Simulation summary

Ga7AlP8 (Pm), neutral Ga vacancy (site 3 of 5), 32-atom cell by r2SCAN+D3(BJ) (remark: doubtful: the moment doesn't fit the electron count, so bands are partly filled on this k-mesh) → total spin magnetic moment of the cell 2.852 μB, maximum local spin moment 0.373 μB
tetragonal ZnHgSeTe (P$\bar{4}$m2), Au replacing Zn (next to 4 Se), sublattice concentration 1/8 by r2SCAN+D3(BJ)-ATM (remark: doubtful: the moment doesn't fit the electron count, so bands are partly filled on this k-mesh) → total spin magnetic moment of the cell 0.746 μB, maximum local spin moment 0.146 μB
hexagonal PdSrAs (P6$_{3}$/mmc), Co replacing Pd, sublattice concentration 1/8 by PBEsol+SOC → total spin magnetic moment of the cell 2.538 μB, maximum local spin moment 1.531 μB, magnitude of the largest atomic orbital magnetic moment 0.078 μB
orthorhombic CsB$_{3}$H$_{8}$ (caesium octahydrotriborate) (Cmcm), Si replacing B (5-fold site), sublattice concentration 1/18 by r2SCAN+D3(BJ) → total spin magnetic moment of the cell 1 μB, maximum local spin moment 0.061 μB
rhombohedral GaIn$_{2}$Sc$_{2}$N$_{5}$ (R$\bar{3}$m), neutral In vacancy, periodic cell with 30 atoms by BLYP (remark: doubtful: the moment doesn't fit the electron count, so bands are partly filled on this k-mesh) → total spin magnetic moment of the cell 1.726 μB, maximum local spin moment 0.465 μB
tetragonal In$_{5}$IrCe (P4/mmm), Mn replacing Ir, sublattice concentration 1/4 by PBEsol+SOC (remark: doubtful) → total spin magnetic moment of the cell 5.206 μB
CaMnF6 (P312), neutral Mn interstitial, 24-atom cell by BEEF-vdW → total spin magnetic moment of the cell 16 μB, maximum local spin moment 4.287 μB
monoclinic Lu$_{2}$GeSiO$_{7}$ (Cm), Ga replacing Si, sublattice concentration 1/4 by r2SCAN → total spin magnetic moment of the cell 1 μB, maximum local spin moment 0.614 μB
trirutile zinc tantalate, C replacing O (site 1 of 2), dopant: C, 8.33% by TASK → total spin magnetic moment of the cell 1.991 μB, maximum local spin moment 0.810 μB
MgPbF6 (R-3), In substituting for Pb, 1 in 4 by r2SCAN+rVV10 → total spin magnetic moment of the cell 1 μB, maximum local spin moment 0.136 μB
trigonal Mo$_{3}$TaSe$_{6}$Te$_{2}$ (P3m1), vanadium replacing Mo (site 2 of 3), sublattice concentration 1/9 by HSE06 (remark: doubtful: the run may have ended in a false, metastable or unconverged electronic or spin state) → total spin magnetic moment of the cell 0.699 μB, maximum local spin moment 1.264 μB
rhombohedral MnPbMg$_{2}$O$_{6}$ (R3), Sb replacing Mg (site 1 of 2), sublattice concentration 1/8 by LDA+U → total spin magnetic moment of the cell 13 μB, maximum local spin moment 3.339 μB